amorphous 1:1:2 indium-gallium-zinc oxide, O vacancy holding one H (charge 0; as H on metal; the missing O was bonded to 1 In, 1 Ga and 1 Zn; nearest metals In at 2.0 Å, Zn at 2.2 Å, Ga at 2.4 Å, Zn at 3.1 Å and Zn at 3.2 Å); LAK on r²SCAN geometries (remark: not checked against measurements; a learned potential made the glass; it may ionize in a larger cell; this form is never the stable one in HSE06); standard deviation of the whole ESR pattern from In, Ga and H hyperfine splittings: 222.3 mT; standard deviation of the whole ESR pattern from In, Ga and H hyperfine splittings (without the nucleus that adds most): 151.7 mT; participation ratio of the spin (as a share of a cell of about 160 atoms): 0.032
amorphous In-Ga-O with In:Ga = 2:1, O vacancy (charge +1; the missing O was bonded to 2 In and 1 Ga; nearest metals Ga at 1.8 Å, In at 2.1 Å, In at 2.3 Å, In at 3.2 Å and Ga at 3.3 Å); DFT (r2SCAN) (remark: not checked against measurements; a learned potential made the glass; the structure isn't a minimum in HSE06; it may ionize in a larger cell; this form is never the stable one in HSE06); standard deviation of the whole ESR pattern from In, Ga and H hyperfine splittings: 102.1 mT; standard deviation of the whole ESR pattern from In, Ga and H hyperfine splittings (without the nucleus that adds most): 71.1 mT; participation ratio of the spin (as a share of a cell of about 180 atoms): 0.069
amorphous 4:1:1 indium-gallium-zinc oxide, O vacancy with one H 2.0 Å away (charge 0; as H on metal; the missing O was bonded to 3 In and 1 Zn; the metals nearest to the vacant site are In at 1.9 Å, Ga at 1.9 Å, In at 2.5 Å, In at 3.0 Å and Zn at 3.0 Å); HSE06 on r²SCAN geometries (remark: not checked against measurements; a learned potential made the glass; the structure isn't a minimum in HSE06; it may ionize in a larger cell; this form is never the stable one in HSE06); standard deviation of the whole ESR pattern from In, Ga and H hyperfine splittings: 143.1 mT; standard deviation of the whole ESR pattern from In, Ga and H hyperfine splittings (without the nucleus that adds most): 45.6 mT; participation ratio of the spin (as a share of a cell of about 170 atoms): 0.049
amorphous 1:3:6 indium-gallium-zinc oxide, O vacancy holding one H (charge 0; as H on metal; the missing O was bonded to 1 Ga and 3 Zn; nearest metals Zn at 1.5 Å, Zn at 1.9 Å, Zn at 2.3 Å, Ga at 2.5 Å and In at 3.6 Å); LAK on r²SCAN geometries (remark: not checked against measurements; a learned potential made the glass; it may ionize in a larger cell; this form is never the stable one in HSE06); standard deviation of the whole ESR pattern from In, Ga and H hyperfine splittings: 17.1 mT; standard deviation of the whole ESR pattern from In, Ga and H hyperfine splittings (without the nucleus that adds most): 4.7 mT; participation ratio of the spin (as a share of a cell of about 150 atoms): 0.056